{"compound": "Sr3Fe2O5Br2", "space_group": "I4/mmm", "method": "r2SCAN+U+rVV10", "density [g/cm³]": 5.14, "energy above competing phases [meV/atom]": -19}
{"compound": "LaBi3S6(10-2)", "space_group": "P2_1/m", "method": "r2SCAN+rVV10", "remark": "perhaps lowered by a distortion", "surface energy [J/m²]": 0.5}